Simulation summary

r2SCAN + spin-orbit coupling gives TiCuNaS3 (Pnma, no. 62) (remark: The undoped crystal's own electrons and holes change the coefficient by 10 μV/K or more up to 10¹⁸ per cm³ at 300 K, up to 10²⁰ at 600 K and up to 10²⁰ at 900 K, and the second set's often at heavier doping and lower temperature too. Those values hang on the gap, and on giving electrons and holes the same relaxation time. r2SCAN usually makes a gap too narrow. HSE06 gives these bands a gap of 0.96 eV) an equilibrium electron-hole pair density of the undoped crystal at 300 K of 4.6e+17 cm^-3, an equilibrium electron-hole pair density of the undoped crystal at 600 K of 1.8e+19 cm^-3 and an equilibrium electron-hole pair density of the undoped crystal at 900 K of 7.4e+19 cm^-3. r2SCAN + spin-orbit coupling gives electrons in KLa2NbO6 (C2/m) a S (300 K, doping 1e+18 cm⁻³) of -649 μV/K, a S (300 K, doping 1e+19 cm⁻³) of -450 μV/K, a S (300 K, doping 1e+20 cm⁻³) of -254 μV/K and a S (300 K, doping 1e+21 cm⁻³) of -74 μV/K.